Q: What does PBEsol give for tetragonal perovskite AgCsF$_3$?
A: The density of states within about 0.2 eV of the Fermi level is 0.219 states/eV per atom.

Task: estimate the PET-OMAD-S (machine-learned potential) result for Nb$_3$SnPb$_2$O$_9$ (P$\bar{3}$m1) (+1% strain applied along the [11$\bar{2}$0] axis).
Answer: volume 13.2 Å³ per atom